First-principles data

- CoO2Zn in #8: DFT-r2SCAN (remark: doubtful: it includes the strain energy of another functional's geometry) enthalpy of formation -1.39 eV atom⁻¹